Calculated properties

BaLu2Ag3 (space group P4/mmm) by r2SCAN+SOC -> heat of formation -0.3 eV per atom
Ge3SeTe2 (space group C2/c) by PET-OMat-S (machine-learned potential) -> heat of formation -0.1 eV per atom